DFT results

Rb2 S1 Se2 Ti1 (P-1) / r2SCAN+rVV10 / B/G: 2.32 / longitudinal sound velocity: 2.89 km s⁻¹ / S-wave velocity VS: 1.51 km s⁻¹ / mean sound speed: 1.69 km s⁻¹ / Debye temperature θD: 157 K / amorphous limit of the lattice thermal conductivity: 0.32 W m-1 K-1
Ir1 Nb1 Rh2 (P4/mmm) / r2SCAN (remark: metallic, and in good metals electrons carry most of the heat) / B/G: 1.66 / longitudinal sound velocity: 6.18 km s⁻¹ / S-wave velocity VS: 3.57 km s⁻¹ / mean sound speed: 3.97 km s⁻¹ / Debye temperature θD: 483 K / amorphous limit of the lattice thermal conductivity: 1.2 W m-1 K-1
H1 N2 P1 (P2_12_12_1) / r2SCAN / B/G: 1.08 / longitudinal sound velocity: 7.64 km s⁻¹ / S-wave velocity VS: 4.92 km s⁻¹ / mean sound speed: 5.40 km s⁻¹ / Debye temperature θD: 754 K / amorphous limit of the lattice thermal conductivity: 2.1 W m-1 K-1
PS2F (Pnna) / r2SCAN+rVV10 / B/G: 1.94 / longitudinal sound velocity: 3.67 km s⁻¹ / S-wave velocity VS: 2.03 km s⁻¹ / mean sound speed: 2.26 km s⁻¹ / Debye temperature θD: 243 K / amorphous limit of the lattice thermal conductivity: 0.56 W m-1 K-1
La1 Pt4 Sr1 (F-43m) / r2SCAN (remark: metallic, and in good metals electrons carry most of the heat) / B/G: 2.57 / longitudinal sound velocity: 3.95 km s⁻¹ / S-wave velocity VS: 2.00 km s⁻¹ / mean sound speed: 2.24 km s⁻¹ / Debye temperature θD: 246 K / amorphous limit of the lattice thermal conductivity: 0.60 W m-1 K-1
Fe4ZnGaC2 (P-6m2) / r2SCAN (remark: metallic, and in good metals electrons carry most of the heat) / B/G: 1.79 / longitudinal sound velocity: 6.57 km s⁻¹ / S-wave velocity VS: 3.72 km s⁻¹ / mean sound speed: 4.13 km s⁻¹ / Debye temperature θD: 562 K / amorphous limit of the lattice thermal conductivity: 1.6 W m-1 K-1
B1 Se2 (P2_1/c) / r2SCAN+rVV10 / B/G: 1.66 / longitudinal sound velocity: 2.76 km s⁻¹ / S-wave velocity VS: 1.60 km s⁻¹ / mean sound speed: 1.77 km s⁻¹ / Debye temperature θD: 183 K / amorphous limit of the lattice thermal conductivity: 0.40 W m-1 K-1
Mg1 O4 Ti2 (I4_1/a) / r2SCAN+U / B/G: 2.48 / longitudinal sound velocity: 8.03 km s⁻¹ / S-wave velocity VS: 4.11 km s⁻¹ / mean sound speed: 4.61 km s⁻¹ / Debye temperature θD: 612 K / amorphous limit of the lattice thermal conductivity: 1.8 W m-1 K-1
Cu7 O12 Y1 (Im-3) / r2SCAN / B/G: 2.13 / longitudinal sound velocity: 7.31 km s⁻¹ / S-wave velocity VS: 3.93 km s⁻¹ / mean sound speed: 4.38 km s⁻¹ / Debye temperature θD: 618 K / amorphous limit of the lattice thermal conductivity: 1.9 W m-1 K-1
Co2 Nb1 Zn1 (P4/mmm) / r2SCAN (remark: metallic, and in good metals electrons carry most of the heat) / B/G: 2.14 / longitudinal sound velocity: 5.59 km s⁻¹ / S-wave velocity VS: 3.00 km s⁻¹ / mean sound speed: 3.35 km s⁻¹ / Debye temperature θD: 422 K / amorphous limit of the lattice thermal conductivity: 1.2 W m-1 K-1
bixbyite Ni2O3 / r2SCAN+U (remark: metallic, and in good metals electrons carry most of the heat) / B/G: 2.18 / longitudinal sound velocity: 7.21 km s⁻¹ / S-wave velocity VS: 3.85 km s⁻¹ / mean sound speed: 4.30 km s⁻¹ / Debye temperature θD: 605 K / amorphous limit of the lattice thermal conductivity: 1.9 W m-1 K-1
BaAg2GeSe4 (I222) / r2SCAN+rVV10 / B/G: 2.53 / longitudinal sound velocity: 3.27 km s⁻¹ / S-wave velocity VS: 1.66 km s⁻¹ / mean sound speed: 1.87 km s⁻¹ / Debye temperature θD: 187 K / amorphous limit of the lattice thermal conductivity: 0.41 W m-1 K-1
O3 Pb1 Zr1 (Pbam) / r2SCAN / B/G: 1.80 / longitudinal sound velocity: 5.22 km s⁻¹ / S-wave velocity VS: 2.95 km s⁻¹ / mean sound speed: 3.28 km s⁻¹ / Debye temperature θD: 401 K / amorphous limit of the lattice thermal conductivity: 1.0 W m-1 K-1
B1 Be2 F2 K1 O3 (R32) / r2SCAN / B/G: 1.32 / longitudinal sound velocity: 6.65 km s⁻¹ / S-wave velocity VS: 4.09 km s⁻¹ / mean sound speed: 4.51 km s⁻¹ / Debye temperature θD: 592 K / amorphous limit of the lattice thermal conductivity: 1.6 W m-1 K-1
Ba1 Ca1 Ge1 (P4/nmm) / r2SCAN / B/G: 1.83 / longitudinal sound velocity: 3.66 km s⁻¹ / S-wave velocity VS: 2.06 km s⁻¹ / mean sound speed: 2.29 km s⁻¹ / Debye temperature θD: 210 K / amorphous limit of the lattice thermal conductivity: 0.41 W m-1 K-1
Ba1 In2 Sb2 (R-3m) / r2SCAN+rVV10 (remark: metallic, and in good metals electrons carry most of the heat) / B/G: 1.76 / longitudinal sound velocity: 3.50 km s⁻¹ / S-wave velocity VS: 1.99 km s⁻¹ / mean sound speed: 2.22 km s⁻¹ / Debye temperature θD: 201 K / amorphous limit of the lattice thermal conductivity: 0.39 W m-1 K-1
Mn3CoPt12 (P4/mmm) / r2SCAN (remark: metallic, and in good metals electrons carry most of the heat) / B/G: 2.55 / longitudinal sound velocity: 4.44 km s⁻¹ / S-wave velocity VS: 2.25 km s⁻¹ / mean sound speed: 2.52 km s⁻¹ / Debye temperature θD: 306 K / amorphous limit of the lattice thermal conductivity: 0.82 W m-1 K-1
Y8NiAu2 (C2/m) / r2SCAN (remark: metallic, and in good metals electrons carry most of the heat) / B/G: 2.56 / longitudinal sound velocity: 3.60 km s⁻¹ / S-wave velocity VS: 1.83 km s⁻¹ / mean sound speed: 2.05 km s⁻¹ / Debye temperature θD: 204 K / amorphous limit of the lattice thermal conductivity: 0.45 W m-1 K-1
ThMn12-type TiBe12 / r2SCAN (remark: metallic, and in good metals electrons carry most of the heat) / B/G: 0.89 / longitudinal sound velocity: 11.7 km s⁻¹ / S-wave velocity VS: 7.87 km s⁻¹ / mean sound speed: 8.60 km s⁻¹ / Debye temperature θD: 1252 K / amorphous limit of the lattice thermal conductivity: 3.7 W m-1 K-1; vs expt.: longitudinal speed of sound = 11.4 km/s, transverse speed of sound = 7.5 km/s
Co1 O12 V5 (P1) / r2SCAN+U / B/G: 1.97 / longitudinal sound velocity: 5.75 km s⁻¹ / S-wave velocity VS: 3.17 km s⁻¹ / mean sound speed: 3.53 km s⁻¹ / Debye temperature θD: 442 K / amorphous limit of the lattice thermal conductivity: 1.2 W m-1 K-1
olivine MgFeSiO4 / r2SCAN+U / B/G: 1.98 / longitudinal sound velocity: 7.68 km s⁻¹ / S-wave velocity VS: 4.22 km s⁻¹ / mean sound speed: 4.70 km s⁻¹ / Debye temperature θD: 637 K / amorphous limit of the lattice thermal conductivity: 1.9 W m-1 K-1; vs expt.: longitudinal speed of sound = 7.66 km/s (olivine structure, polycrystal, bulk density 3.82 g/cm3), transverse speed of sound = 4.36 km/s (olivine structure, polycrystal, bulk density 3.82 g/cm3), Debye temperature = 800 K (α (olivine), 350 to 700 K, calorimetric, mean from high-temperature heat capacity, 350-700 K, DSC)
Cu1 Se1 Te1 (P2_13) / r2SCAN (remark: metallic, and in good metals electrons carry most of the heat) / B/G: 2.70 / longitudinal sound velocity: 3.67 km s⁻¹ / S-wave velocity VS: 1.83 km s⁻¹ / mean sound speed: 2.05 km s⁻¹ / Debye temperature θD: 219 K / amorphous limit of the lattice thermal conductivity: 0.52 W m-1 K-1
Rh5 Sc4 Y1 (P4/mmm) / r2SCAN (remark: metallic, and in good metals electrons carry most of the heat) / B/G: 2.65 / longitudinal sound velocity: 5.33 km s⁻¹ / S-wave velocity VS: 2.67 km s⁻¹ / mean sound speed: 2.99 km s⁻¹ / Debye temperature θD: 345 K / amorphous limit of the lattice thermal conductivity: 0.89 W m-1 K-1
Ag1 Bi1 Zn1 (C2/m) / r2SCAN+rVV10 (remark: metallic, and in good metals electrons carry most of the heat) / B/G: 3.26 / longitudinal sound velocity: 2.92 km s⁻¹ / S-wave velocity VS: 1.36 km s⁻¹ / mean sound speed: 1.53 km s⁻¹ / Debye temperature θD: 162 K / amorphous limit of the lattice thermal conductivity: 0.40 W m-1 K-1
Ga3 Rh2 Ru1 Zr3 (P-62m) / r2SCAN (remark: metallic, and in good metals electrons carry most of the heat) / B/G: 2.65 / longitudinal sound velocity: 5.34 km s⁻¹ / S-wave velocity VS: 2.68 km s⁻¹ / mean sound speed: 3.00 km s⁻¹ / Debye temperature θD: 349 K / amorphous limit of the lattice thermal conductivity: 0.91 W m-1 K-1
KPb2Cl5 (P21/c) / r2SCAN+rVV10 / B/G: 2.15 / longitudinal sound velocity: 3.11 km s⁻¹ / S-wave velocity VS: 1.67 km s⁻¹ / mean sound speed: 1.86 km s⁻¹ / Debye temperature θD: 185 K / amorphous limit of the lattice thermal conductivity: 0.40 W m-1 K-1
ZrGaSi (Cmcm) / r2SCAN (remark: metallic, and in good metals electrons carry most of the heat) / B/G: 1.47 / longitudinal sound velocity: 6.15 km s⁻¹ / S-wave velocity VS: 3.67 km s⁻¹ / mean sound speed: 4.06 km s⁻¹ / Debye temperature θD: 466 K / amorphous limit of the lattice thermal conductivity: 1.1 W m-1 K-1
LaAg2Al5 (Immm) / r2SCAN (remark: metallic, and in good metals electrons carry most of the heat) / B/G: 1.98 / longitudinal sound velocity: 5.29 km s⁻¹ / S-wave velocity VS: 2.91 km s⁻¹ / mean sound speed: 3.24 km s⁻¹ / Debye temperature θD: 358 K / amorphous limit of the lattice thermal conductivity: 0.85 W m-1 K-1
Cr1 In1 Se4 Zn1 (Imma) / r2SCAN / B/G: 2.19 / longitudinal sound velocity: 4.44 km s⁻¹ / S-wave velocity VS: 2.36 km s⁻¹ / mean sound speed: 2.64 km s⁻¹ / Debye temperature θD: 277 K / amorphous limit of the lattice thermal conductivity: 0.63 W m-1 K-1
Ba2Pd7 (R-3m) / r2SCAN (remark: metallic, and in good metals electrons carry most of the heat) / B/G: 2.91 / longitudinal sound velocity: 3.91 km s⁻¹ / S-wave velocity VS: 1.90 km s⁻¹ / mean sound speed: 2.13 km s⁻¹ / Debye temperature θD: 233 K / amorphous limit of the lattice thermal conductivity: 0.58 W m-1 K-1
Rh2 W1 Zn1 (P4/mmm) / r2SCAN (remark: metallic, and in good metals electrons carry most of the heat) / B/G: 2.00 / longitudinal sound velocity: 5.45 km s⁻¹ / S-wave velocity VS: 2.99 km s⁻¹ / mean sound speed: 3.33 km s⁻¹ / Debye temperature θD: 411 K / amorphous limit of the lattice thermal conductivity: 1.1 W m-1 K-1
Ga1 Nb1 O4 (C2/m) / r2SCAN / B/G: 2.79 / longitudinal sound velocity: 7.43 km s⁻¹ / S-wave velocity VS: 3.65 km s⁻¹ / mean sound speed: 4.10 km s⁻¹ / Debye temperature θD: 527 K / amorphous limit of the lattice thermal conductivity: 1.5 W m-1 K-1